Compound  Symmetry  Case  Theory  Remark  Result
gas-phase dissociative ionization e⁻ + CMe4 → CH2tBu⁺ (rearranged) + H + 2 e⁻  -  parent molecule: neopentane  B2GP-PLYP-D3(BJ)//ωB97X-D3(BJ)  this method's mean absolute error is over its lab check's limit  reaction threshold energy from thermochemistry at 0 K 10.71 eV
substrate-free HfO2 film 6 cation layers thick, cut parallel to the (100) plane of the monoclinic P21/c crystal  -  each surface carrying 1 added NH3 per 27 Å²  r2SCAN+rVV10  not checked against measurements  average bond length d_avg between surface NH3 and its 1 coordinating cation 2.31 Å; mean QTAIM charge of surface NH3 with 1 nearest-neighbour cation 0.08 e; average surface M–O_2c bond length 1.99 Å; average Bader charge of 2-fold coordinated surface O -1.25 e; average surface M–O_4c bond length 2.22 Å; average Bader charge of 4-fold coordinated surface O -1.37 e
the gas-phase protolysis Pt(MeCp)(CH3)3 + HI → Pt(CH3)3I + MeCpH  -  MeCpH: 1-methylcyclopentadiene  PW6B95-D3(BJ)//ωB97X-D3(BJ)  the same calculation in ωB97M-V missed its lab check on transition metals' reaction enthalpies  ΔH_r(T = 298 K) 12.1 kJ/mol
amorphous gallium zinc oxide with an atomic Ga:Zn ratio of 1:5  -  O atom (bonded to 4 Zn at 1.92 to 1.95 Å), quenched sample no. 2, free of defects  DFT-r2SCAN  such values missed their lab check; a learned potential made the glass  ¹⁷O quadrupolar coupling constant C_Q 2.29 MHz; quadrupole asymmetry parameter η 0.79
the reaction Ti(NH)Br3* → TiBr3* + NH* on N/Ti-terminated TiN(100)  -  -  rev-vdW-DF2  this method missed its lab check  barrier height from the adsorbed reactant to the transition state 2.60 eV
Si(nPr)Cl3 adsorbed on bare Cu(111)  -  molecular adsorption, coverage 1.14 nm⁻²  r2SCAN+rVV10  at best metastable, as a reacted form is lower in r2SCAN+rVV10  Q_Bader(adsorbate), net -0.06 e; ΔΦ -0.51 eV
bcc Mo(110) roughened by 0.5 monolayer of its own atoms on random lattice sites  -  ensemble average over 2 supercells, each 112 Å² in surface area  r2SCAN + Boltzmann transport  this method missed its lab check  non-specularity 1 − p of electron scattering (0 if specular) 0.770; direction-averaged (ρ − ρ_bulk)·d per surface of a thick film 8.12 μΩ cm nm; surface-scattering contribution to the resistivity–thickness product per surface, thick-film limit, current along [001] 9.73 μΩ cm nm; surface-scattering contribution to the resistivity–thickness product per surface, thick-film limit, current along [1-10] 6.50 μΩ cm nm
InP (indium phosphide)  -  O_P center, charge -1, defect conc. 1E20 cm-3, w/o free-carrier scattering  PBEsol (partly with r2SCAN force constants) + T-matrix and Boltzmann transport  the same calculation in r2SCAN missed its lab check on dopants that give free carriers; the defect's scattering is probably a little low; from a small supercell, whose images affect the defect strongly  κ_ph at 300 K for a 20 nm phonon-boundary scattering length 3.53 W/m-K; κ_ph at 300 K for a 100 nm phonon-boundary scattering length 7.62 W/m-K; κ_ph at 300 K for a 1000 nm phonon-boundary scattering length 15.6 W/m-K
O vacancy with added N near the amorphous HfO2/amorphous InGa3Zn2O8 interface  -  distance from interface 1 into the amorphous HfO2: 0.2 Å  HISS  one site in one model; includes a wider rearrangement of the stack; a lower structure may be missing; not checked against measurements  energy released on binding a free N atom, with the defect in charge state +2 both before and after 2.46 eV; nitrogen binding energy (positive when bound, relative to the free atom) for E_F at the bottom of the conduction band of amorphous InGa3Zn2O8 3.67 eV
gas-phase dissociative ionization e⁻ + InMe(acac) → In(acac) + CH3⁺ + 2 e⁻  -  acac: acetylacetonato  ωB97M-V//ωB97X-D3(BJ)  not checked against measurements  reaction threshold energy from thermochemistry at 0 K 10.49 eV
non-crystalline InGaZnO4  -  O atom (bonded to 2 In and 2 Zn at 1.98 to 2.20 Å), quenched sample no. 4, free of defects  LAK on r2SCAN geometries  such values missed their lab check; a learned potential made the glass  ¹⁷O quadrupolar coupling constant C_Q -1.85 MHz
clean (110) surface of RuAl  -  N atom (in C6H18N3Si; bonded to 2 C and Si; N-C 1.42 to 1.46 Å, N-Si 1.81 Å) of reacted SiH(NMe2)3 (split into C6H18N3Si (on Ru) and H (on Ru)), at a coverage of 1.00/nm²  r2SCAN ΔSCF on r2SCAN+rVV10 geometries  not checked against measurements; other products may be lower  N 1s core-level shift relative to N bonded to 2 C and Si in gas-phase SiH(NMe2)3, with the work function of the adsorbate-free surface added -0.86 eV; initial-state part of the N 1s shift (relative to N bonded to 2 C and Si in gaseous SiH(NMe2)3, after adding the adsorbate-free surface's work function) 1.67 eV; final-state (screening) part of the N 1s shift (relative to N bonded to 2 C and Si in gaseous SiH(NMe2)3, after adding the adsorbate-free surface's work function) -2.53 eV
MgO  Fm-3m  Pt on Mg's site, neutral, 2 unpaired electrons, 1e20 defects/cm³  r2SCAN + T-matrix and Boltzmann transport  this method missed its lab check; leaves out scattering by the defect's spin or reorientation  drop in κ_lat at T = 300 K 31 %; defect-induced thermal resistivity at 300 K 8.2 m K/kW
free-standing β-Ga2O3 (-201) slab (C2/m phase) with 10 cation layers  -  clean slab, indexed to a 12.2 × 3.0 × 5.8 Å bulk cell  r2SCAN+rVV10  not checked against measurements  surface stress component parallel to the 3.04 Å lattice vector (positive = tensile) -2.62 N/m; surface stress σ_s perpendicular to the 3.04 Å cell vector (negative if compressive) -2.25 N/m; absolute shear surface stress along the 3.04 Å lattice vector 0.00 N/m
CH3C(CH2)CH3* → CH3C(CH)CH3* + H* on Ru(0001)  -  -  r2SCAN+rVV10//rev-vdW-DF2  the same calculation in rev-vdW-DF2 missed its lab check  barrier height from the adsorbed reactant to the transition state 0.24 eV; transition-state energy relative to the gas-phase reactant -1.56 eV
gallium-doped 3C-SiC (F-43m) with [Ga_Si] = 7.6×10²⁰ cm⁻³ (1.56% of that sublattice)  -  neutral dopants in a periodic supercell, undoped r2SCAN lattice parameters, without SOC  DFT-r2SCAN  not checked against measurements  energy shift upon doping of the lowest component of the split valence band maximum -0.300 eV; spectral weight w of the lowest-lying state split from the VB edge 17 %; change in energy with doping of the next-to-lowest level arising from valence band edge splitting 0.106 eV; spectral weight w of the second-lowest-lying state split from the VB edge 81 %
non-crystalline In–Ga–Zn oxide with [In]:[Ga]:[Zn] = 1:3:6  -  In atom (bonded to 6 O; 3.78 Å from the defect) at an O vacancy holding one H (charge -1; as H on metal; the missing O was bonded to 1 In, 1 Ga and 2 Zn; nearest metals Ga at 1.9 Å, Zn at 2.0 Å, Zn at 2.3 Å, In at 2.9 Å and Zn at 3.5 Å)  HSE06 on r2SCAN geometries  such values missed their lab check, which had only other elements; a learned potential made the glass; it may ionize in a larger cell; metals trap two of the electrons, and in HSE06 such forms are almost never as stable as charge +1; the sign means little, as η is near 1  QCC C_Q for In-115 205 MHz
polar orthorhombic (Pca21) HfO2 with Ga on 12.5% of the cation sites and Nb on 12.5% of the cation sites  -  stress-free, one quasi-random Hf24Ga4Nb4O64 cell, uniform polarization reversal through the tetragonal structure  r2SCAN+rVV10  this method missed its lab check; the tetragonal structure is distorted; real films switch at far lower fields  theoretical intrinsic coercivity from the steepest slope of the polarization-reversal path, forward 5.9 MV/cm; intrinsic coercive field from max. dE/dP along the path, backward switching 23.1 MV/cm
clean Si-Co-Si trilayer-terminated CoSi2(111)  -  surface Si atom (bonded to 3 Co, and to N of the adsorbate; 0.1 Å above the adsorbate-free surface's top heavy atom) beside intact adsorbed ZrCp(NMe2)3, at a coverage of 0.91/nm²  r2SCAN ΔSCF on r2SCAN+rVV10 geometries  its lab check passed, but had no case like this  Si 2p3/2 XPS peak position on a Fermi-referenced binding-energy scale calibrated with one measured line 99.36 eV; ΔE_B(Si 2p3/2) relative to the substrate line -0.03 eV; initial-state term of ΔE_B(Si 2p3/2) relative to the substrate line -0.03 eV; core-hole screening contribution to the Si 2p3/2 BE shift relative to the substrate signal 0.00 eV
SiGe (F-43m) with Tl on 1.56% of the Ge sites (3.7×10²⁰ cm⁻³)  -  ordered alloy, periodic array of neutral dopants, at the undoped r2SCAN lattice, no spin-orbit coupling  TASK on r2SCAN geometries  the same calculation in HSE06 missed its lab check  rigid-band m*_opt of the dopant-free host at matched hole concentration 0.273 m₀; ħω_p (unscreened, undoped host in the RBA, equal hole density) 1.36 eV
Ga-site vacancy in a freestanding two-dimensional GaSe monolayer  -  -  r2SCAN+rVV10  such values missed their lab check  (-/2-) level relative to the valence band maximum 2.91 eV; (-/2-) level's depth below the conduction band minimum -0.32 eV; CTL (-1/-2) w.r.t. vacuum -3.17 eV
4H-silicon carbide  -  V_Si–Cl_C pair, 4H polytype, charge 0, spin 1/2, on the hexagonal site of C and the quasi-cubic site of Si, about C1 symmetry, nucleus: Si with 4 C at 1.83 to 1.90 Å, 1.83 Å from the atom with the most spin  PBEsol on HSE06 geometries  -  net unpaired spin inside the atomic Voronoi polyhedron 0.011 electrons
one Li atom on free-standing monolayer 1H-MoS2 with Nb in place of one Mo  -  -  RPBE on r2SCAN+rVV10 geometries  not checked against measurements  cross-layer diffusion barrier starting at the landing site 5.56 eV
Si(100)-(2×1) with the dangling bond of every dimer atom saturated by one Cl  -  C atom (in C3H6O2; bonded to 2 O and C, and to Si of the surface) of reacted EtCOOH (inserted into a surface Si-Si bond), at a coverage of 0.85/nm²  HSE06 ΔSCF on r2SCAN+rVV10 geometries  other products may be lower  C 1s XPS binding energy referred to the vacuum level of the surface before adsorption and calibrated to a single measured peak 292.57 eV